DFT results

Within r²SCAN+rVV10, a free-standing (100) film of 6 cation layers cut from polar orthorhombic (Pca21) HfO2 (polar axis c, 1×2 cell, bare, doped with 1 Y for Hf and 1 interstitial H per 51 Å² cell, dopants in the outermost cation layer) (remark: not checked against measurements; the doped film is only metastable) is found to have an average effective coordination number (ECN) of yttrium atoms of 4.1, a mean yttrium bond length ⟨d⟩ of 2.177 Å, an average Bader charge of Y of 2.24 e, a minimum separation d_min between yttrium and hydrogen atoms of 3.02 Å and an avg. bond-vector change (far from dopants) of 0.01 Å.
Within r²SCAN+rVV10, a free-standing (-111) slab of monoclinic (P21/c) Hf0.5Zr0.5O2 with 6 cation layers (Hf and Zr in alternate planes, bare, doped with 1 Y for Hf and 1 interstitial H per 44 Å² cell, dopants in the second cation layer) (remark: not checked against measurements) is found to have an average effective coordination number (ECN) of yttrium atoms of 6.8, a mean yttrium bond length ⟨d⟩ of 2.255 Å, an average Bader charge of Y of 2.24 e, a minimum separation d_min between yttrium and hydrogen atoms of 2.68 Å and an avg. bond-vector change (far from dopants) of 0.01 Å.
a free-standing (001) slab of monoclinic (P21/c) ZrO2 with 6 cation layers (Y-doped on Zr sites in a 2×1 cell, 2 Y and 1 O vacancy per 54 Å² cell, bare, dopants in the middle layers) was studied in r²SCAN+rVV10 (remark: not checked against measurements; the doped film is only metastable), where its average effective coordination number (ECN) of yttrium atoms equals 6.7, its mean yttrium bond length ⟨d⟩ equals 2.278 Å, its average Bader charge of Y equals 2.25 e, its d_min(Y–Y) equals 4.96 Å, its minimum Y–oxygen vacancy separation equals 2.09 Å and its avg. bond-vector change (far from dopants) equals 0.13 Å.